First-principles data

compound, case, functional, total spin population on the C atoms [electrons], total spin population on the F atoms [electrons], total spin population on the O atoms [electrons], total spin population on the Si atoms [electrons]
4H-carborundum, "F_i-O_C associate, 4H polytype, quasi-cubic carbon site, 0 charge state, spin-1/2, approximately Cs symmetry", r²SCAN on HSE06 geometries, 0.24, 0.02, 0.01, 0.73